Simulation summary

ordered ZrTiGe$_{0.5}$Si$_{0.5}$ [#99], under biaxial strain of +1% in the (001) plane by HISS (remark: without LO-TO splitting) => highest Γ-point phonon frequency 352 1/cm